Calculated properties

Compound	Space group	Case	Theory	Remark	Result
hydroxylated rutile SnO2(110), with 4.7 terminal OH and 4.7 bridging OH per nm², after adsorbing 4.7 HCl per nm²	-	removal of one surface atom as H2O(g), 1.29 nm² cell	r2SCAN+rVV10	not checked against measurements; an upper bound; sensitive to the slab's thickness	removal energy (at the easiest site found, with any ligands taken from the surface) 0.89 eV
amorphous In2O3	-	O atom (bonded to 4 In; 3.69 Å from the defect) at interstitial H (charge +1; as a hydroxyl; nearest metals In at 2.5 Å, In at 2.5 Å, In at 2.7 Å, In at 2.8 Å and In at 2.9 Å)	HSE06 on r2SCAN geometries	such values missed their lab check; a learned potential made the glass	quadrupole coupling C_Q of ¹⁷O 1.51 MHz
wurtzite Ga0.75Sc0.25N with Lu on 8.33% of the cation sites	-	stress-free, one quasi-random Ga32Sc12Lu4N48 cell, single domain	HSE06	not checked against measurements	piezoelectric constant e33 1.82 C/m²; piezoelectric constant e31 -0.53 C/m²; piezoelectric constant e15 -0.25 C/m²; piezoelectric constant e31,f of a clamped film -1.48 C/m²
a-In-Zn-O (cation ratio In:Zn = 1:1)	-	In atom (neighbours O at 2.09, 2.15, 2.20, 2.28 and 2.35 Å; H at 1.97 Å; nearest metal In at 3.36 Å; 1.97 Å from the defect) at an O vacancy holding one H (charge +1; as H on metal; the missing O was bonded to 4 In; nearest metals In at 2.1 Å, In at 2.1 Å, In at 2.4 Å, In at 2.5 Å and In at 3.6 Å)	r2SCAN	such values missed their lab check, which had only other elements; a learned potential made the glass	quadrupole coupling C_Q of ¹¹⁵In 199 MHz; field-gradient asymmetry η 0.71
H-terminated Ge(100)-(2×1) (one H per dimer atom)	-	etch step (*Ge)2(*GeH)GeF + H2O(g) → (*Ge)2GeF(OH) + *GeH2 (H2O breaking the Ge-Ge dimer bond), 1.28 nm² cell	r2SCAN+rVV10	not checked against measurements	adsorption energy before reaction (negative if bound) -0.39 eV; reaction energy (from the separated reactants to the product) -0.30 eV
bare NiSi(010), in the setting Pnma, whose b is the shortest axis	-	surface Ni atom (bonded to 5 Si, and to Si of the adsorbate; level with the adsorbate-free surface's top heavy atom) beside reacted Si2H6 (split into H4Si2 (on Ni) and 2 × H (on Si)), coverage 0.89 per nm²	r2SCAN ΔSCF on r2SCAN+rVV10 geometries	its lab check passed, but had no case like this; the thin slab distorts; the surface is metastable, as it has a lower form; its calibration, in a metal, may not carry over; other products may be lower	core-level Ni 2p3/2 binding energy (from the Fermi level, calibrated to one measured line) 853.33 eV
CH3CH2CH adsorbed on Si-terminated ZrSi2(021) (axes c < a < b)	-	-	rev-vdW-DF2	this method missed its lab check	formation energy (against CH4(g) and H2(g)) 1.71 eV
Al	Fm-3m	interstitial F at the coherent twin boundary on (111)	PBEsol on rescaled r2SCAN geometries (VASP)	not checked against measurements	segregation energy (on the lowest site in the fault, negative if bound) -0.027 eV